DFT results

With DFT (r2SCAN), we obtain for Co3CeB2 in P6/mmm an electronic DOS in a window of about ±0.2 eV centered on the Fermi energy of 0.481 states/eV per atom.